Calculations on the ligand transfer F* + AlCl(CH3)2 → Cl* + AlF(CH3)2, which hands Cl to a top Hf atom (originally bonded to 6 F) on (100) HfF4 (surface unit cell of 1.52 nm²) with ωB97M-V//r²SCAN+rVV10 (remark: r2SCAN+rVV10 missed its lab check on barriers; a higher saddle may lie on the way; a lower path may exist; a more strongly bound state lies off this path) yield an overall barrier (largest rise from any state to a later one, desorption included) of 1.82 eV.
With rev-vdW-DF2, we obtain for an ordered monolayer of the phosphonic acid C11H25O3P (R-PO(OH)2 → RPO3H* + ½ H2, R = undecyl) on bare NiAl(110) (4.33 molecules per nm², 1 per cell) (remark: not checked against measurements) a reaction energy per molecule (from the uncoated surface and the gas, negative if favourable) of -3.20 eV, a reaction energy per area (from the uncoated surface and the gas, negative if favourable) of -13.8 eV/nm² and a work function of the uncoated surface of 4.95 eV.
Calculations on iodine at an interstitial site in orthorhombic TiSi (Pnma) (ground-state site, kick-out geometry with I on the Si site, I neighbors: 7 Ti and 4 Si, matrix Si shifted off-lattice, I source: HI, by-product: H2) with r2SCAN (remark: not checked against measurements; the lowest interstitial has a host atom off its site, which may take a high barrier to reach; in the undisturbed crystal it would dissolve less, bind to vacancies much more strongly and perhaps move faster; the small cell strains the interstitial, raising its energy) yield a solution energy (without zero-point energy) of 8.36 eV and a solution energy (with zero-point energy) of 8.38 eV.
With HSE06 on r²SCAN geometries, we obtain for an O atom (bonded to 2 In, 1 Ga and 1 Zn; 3.29 Å from the defect) at interstitial H (charge -1; as a hydroxyl; nearest metals Ga at 2.4 Å, Ga at 2.5 Å, Ga at 2.6 Å, Ga at 3.0 Å and In at 3.1 Å) in amorphous In-Ga-Zn oxide (In:Ga:Zn = 1:4:1) (remark: such values missed their lab check; a learned potential made the glass; metals trap two of the electrons, and in HSE06 such forms are almost never as stable as charge +1; the sign means little, as η is near 1) a quadrupole coupling C_Q of ¹⁷O of 2.01 MHz.
Calculations on a phosphorus vacancy near the interface of HfO2 with the In-terminated (001) surface of InP (2.0 Å into the InP from interface 2, the lower cation-terminated (001) face of InP against HfO2, at a site bonded to 4 In) with HSE06 (remark: one site in one model; this method missed its lab check) yield an isotropic In-115 hyperfine coupling of the atom with the most spin (charge state 0) of 6308.0 MHz.
With r2SCAN, we obtain for interstitial Au in Ti2AlC (P63/mmc) a Bader charge of Au of -2.96 e, a magnetic moment of Au of 0 μB, a relaxation volume of 15.4 Å³, a shortest Au-Al distance of 2.35 Å and a shortest Au-Ti distance of 2.87 Å.
With r²SCAN ΔSCF on r²SCAN+rVV10 geometries, we obtain for a Si atom (in Cl3Si; bonded to 3 Cl, and to 2 O of the surface) of reacted SiCl4 (split into Cl3Si (on Hf and O) and Cl (with no bond to the surface)) on HfO2(-111) (monoclinic, hydroxylated, 2.3 terminal OH + 2.3 bridging OH + 2.3 H2O per nm²) (surface coverage 0.76 nm⁻²) (remark: its lab check passed, but had no case like this; other products may be lower) a core-level Si 2p3/2 binding energy (from the vacuum level of the adsorbate-free surface, calibrated to one measured line) of 107.43 eV.
With r²SCAN+rVV10, we obtain for an O vacancy near the interface of amorphous SiO2 on monolayer MoS2 (8.0 Å into the amorphous SiO2 from interface 1, total charge +1, reaction: Si-H-Si → Si-Si + H on a nearby anion) (remark: one path at one site in one model; may include a change elsewhere in the stack; not checked against measurements) a forward barrier of 2.36 eV.
Calculations on arsenic incorporated on the lead sublattice in clausthalite (PbSe) with HSE06 yield a distance from the As atom to its nearest neighbour, Se (charge +1) of 2.45 Å and a displacement of the As atom from the lattice site (charge +1) of 0.46 Å.
Calculations on a vacancy of O next to a vacancy of Zr in HfZrO4 (Pc) (on the O site with 1 Hf + 2 Zr neighbours at a mean 2.11 Å, net spin 0 μB at charge -2 and 1 μB at charge -3) with HSE06 (remark: the host also self-traps holes; such values missed their lab check) yield an emission width at 0 K (hole capture at charge -3) of 0.53 eV.
Calculations on the splitting of surface-bound SiH4 into surface-bound SiH3 and H on the Ni/Si-terminated (111) face of NiSi already carrying 1.7 CH2CHCH2 adsorbates per square nanometer (1.16 nm² surface supercell) with rev-vdW-DF2 (remark: this method missed its lab check on clean surfaces' barriers; it may split as it lands) yield an activation barrier from the adsorbed reactant of 0.12 eV.
Calculations on the band of the antisymmetric C-H stretch of CH3 bonded to N (the lower in wavenumber of 2 such; 2 modes per cell) at the reacting site after the step Al-O-H* + Hf(NMe2)4 → Al-O-Hf(NMe2)3* + HNMe2 (earlier: AlMe3 monomer binds at O-H and loses Me as CH4, then H2O replaces the grafted group's Me with OH, releasing CH4 (twice)) on OH-terminated α-cristobalite SiO2(101) with 4.9 single Si-OH groups per nm² (1.6 nm² supercell) with r²SCAN+rVV10 (remark: such values missed their lab check in r2SCAN+rVV10; the product may have lower forms) yield a harmonic wavenumber (intensity-weighted mean) of 2969 cm-1, an anharmonic wavenumber (Morse estimate) of 2840 cm-1 and a harmonic wavenumber with D in place of H of 2199 cm-1.